{"compound": "amorphous InGaZnO4", "system": "In atom (bonded to 5 O at 2.06 to 2.26 Å), defect-free, quenched sample 7", "method": "DFT-r2SCAN", "remark": "such values missed their lab check, which had only other elements; a learned potential made the glass; the sign means little, as η is near 1", "¹¹⁵In quadrupole coupling C_Q (eQV_zz/h) [MHz]": 260, "asymmetry ηQ of the quadrupole coupling tensor": 0.90}